Simulation summary

We ran PBEsol on SrCa5Mg4 (P4/mmm) and found that its formation energy from the elements is -0.06 eV/atom. When an atomically thin sheet of Cd1 I2 is calculated with r²SCAN, the cell length a is 4.288 Å and the out-of-plane distance between the outermost atoms is 3.428 Å. We ran r2SCAN+rVV10 on the (11-20) surface of ScNbC2 (P63/mmc) (4.8 Å film) (remark: doubtful: it includes the strain energy of another functional's geometry) and found that its surface energy per unit area is 3.19 J/m². When cubic F6 Fe1 Fr3 (Fm3̄m) is calculated with r2SCAN+rVV10, the mh* (harmonic average over directions) is 1.541 m0 and the highest spin moment of any atom is 4.168 μB.